formula & space group & theory & density of states within about 0.4 eV of the Fermi energy [states/eV per atom] & spin polarisation of the electronic states near the Fermi level [%] & largest local spin magnetic moment μ_spin [Bohr magnetons] \\
\hline
GdCoPbSi2 & Ama2 & hybrid DFT (HSE06) & 0.275 & 1.29 & 7.111 \\